## stibnite Sb2S3 (Pnma), sheet, 2 layers
r2SCAN+D3(BJ) results
nearest-neighbor distance averaged over all atoms: 2.497 Å
z$_{max}$ − z$_{min}$ of the atomic positions: 10.48 Å
mean interlayer d-spacing: 5.761 Å

## ordered W$_{0.75}$Mo$_{0.25}$O$_3$ (Amm2, No. 38)
GGA-PBE results
computed maximum gap around the Fermi energy: 0.349 eV
computed E$_{LUMO}$ − E$_{HOMO}$: 0.349 eV

## SnGeS2 (Pmc21), sheet, 5 layers
rVV10 results
nearest-neighbor distance averaged over all atoms: 2.540 Å
z$_{max}$ − z$_{min}$ of the atomic positions: 25.01 Å
mean interlayer d-spacing: 5.557 Å

## SnPtS4 (P2/m)
MACE-MPA-0+D3(BJ) (machine-learned potential) results
softest optical mode frequency at q = 0 (negative if unstable): 97.07 cm⁻¹

## HgZnSeTe (R3m), (11-20) surface, 8.8 Å film
PBE+D4 results
remark: doubtful: it includes the strain energy of another functional's geometry
surface energy σ: 0.2 J m-2

## LaYO$_3$ (10-10) surface (R32, No. 155), 6.9 Å film
SevenNet-l3i5 (machine-learned potential) results
surface energy σ: 0.7 J m-2

## ZnSnO$_3$ (C2/m, No. 12)
SevenNet-l3i5+D3(BJ) (machine-learned potential) results
E$_{form}$: -1.6 eV/atom

## HfNbCN (P3m1, No. 156), sulfur substitutional on nitrogen, 1 in 9
revTPSS results
average DOS within approximately ±0.4 eV of the Fermi level: 0.233 states/eV per atom

## cubic BaSnO$_3$
GGA-PBE results
unit-cell parameter a: 4.179 Å
experiment: a = 4.117 Å (cubic)

## SnSi3 (Pmma)
r²SCAN results
average DOS within approximately ±0.2 eV of the Fermi level: 0.122 states/eV per atom

## ScNi$_4$N$_5$ (P4/mmm, No. 123)
r²SCAN results
magnetic moment per atom: 0.2 Bohr magnetons per atom

## BaSi2 (P6/mmm), (11-20) surface, 8.2 Å film
GGA-PBEsol results
average DOS within approximately ±0.2 eV of the Fermi level: 0.394 states/eV per atom

## Ir4C (Pm-3m)
optB88-vdW results
average DOS within approximately ±0.4 eV of the Fermi level: 1.201 states/eV per atom

## ordered Zn$_{0.75}$Cd$_{0.25}$Te$_{0.75}$Se$_{0.25}$ (R3m, No. 160)
PET-OMAD-S (machine-learned potential) results
polycrystalline transverse sound velocity: 1.907 km s⁻¹
Debye temperature from elastic constants: 209.3 K

## FeNi$_2$ (I4/mmm, No. 139)
GGA-PBE results
volume per atom: 11 Å^3/atom

## ordered Ta$_{0.25}$Nb$_{0.75}$N (100) surface (Imm2, No. 44), 4.4 Å film
r²SCAN results
WF: 4.1 eV

## alpha-MoSi$_2$ (001) surface (I4/mmm, No. 139), 15.6 Å film
rVV10 results
remark: doubtful: it includes the strain energy of another functional's geometry
surface energy σ: 2.4 J m-2

## HgZnSSe (R3m), (11-20) surface, 8.3 Å film
HSE results
computed electronic band gap: 2.1 eV

## CaNi$_2$O$_4$ (C2/c, No. 15), neutral calcium vacancy defect, 28-atom cell
GGA-PBEsol results
total spin moment per cell: 5.957 μB
maximum site-projected spin moment: 0.732 μB

## wurtzite BAs (P63mc)
r²SCAN results
orientationally averaged electronic relative permittivity ε$_r$,∞: 9.153
n$_{avg}$ (long-wavelength limit, mean over directions): 3.025
experiment: BAs (zincblende, F-43m): refractive index 3.04 (at 908 nm)

## fcc Ag (110) surface, 8.6 Å film
GGA-PBEsol results
surface energy σ: 1.2 J m-2
experiment: Ag (Fm-3m): mean surface energy 1.1 J/m² (solid-vapour, at the melting point)

## fcc Ir (001) surface, 11.6 Å film
GGA-PBE results
average DOS within approximately ±0.2 eV of the Fermi level: 1.004 states/eV per atom

## PtNi$_2$CuAl$_6$ (11-20) surface (P3m1, No. 156), 6.1 Å film
GGA-PBEsol results
remark: doubtful
average DOS within approximately ±0.2 eV of the Fermi level: 0.432 states/eV per atom

## ordered Cd$_{0.4}$Hg$_{0.4}$Zn$_{0.2}$Te (11-20) surface (R3m, No. 160), 6.9 Å film
LDA results
E$_{vac}$ − E$_{CBM}$: 4.2 eV